## HgZnSSe [P3m1], (11-20) surface, 4.0 Å film
r²SCAN+D4 results
CBM depth below vacuum: 3.7 eV

## Sb4SeSTe4, 2D slab
PBEsol results
highest Γ-point phonon frequency of the simulation cell: 222.0 1/cm
mixing energy relative to isostructural Sb2SeTe2 and Sb2STe2 sheets: -0.383 meV atom⁻¹

## TiSi2, (001)-cut slab, ~9 Å thick, outermost Ti replaced by Hf
SCAN results
electron work function: 3.6 eV

## PbCdSeTe [R3m, No. 160], (11-20) slab, 6.4 Å thick layer
r²SCAN+rVV10 results
CBM depth below vacuum: 3.2 eV

## AuCuSn2 [P-3m1, No. 164], (11-20) slab, 8.6 Å thick layer
PBE results
⟨d_NN⟩: 2.703 Å
height difference between the highest and lowest nuclei in the film: 6.506 Å
shortest interatomic contact: 2.668 Å

## HfSi5N8 [Pm, No. 6], silicon-site cerium (site 5 of 5), sublattice concentration 1/15
PET-OMat-S (machine-learned potential) results
substitution energy: 1.5 eV

## MgSb2 [P2_1/m, No. 11]
PBEsol results
lattice constant a: 4.579 Å
cell parameter along the b axis: 4.033 Å
unit-cell edge length c: 8.443 Å
theoretical density: 5.713 g cm⁻³
⟨d_NN⟩: 2.929 Å
conventional-cell β: 93.05 deg

## SnGeSb4Se8, sheet
LAK results
remark: doubtful
ionization potential: 4.9 eV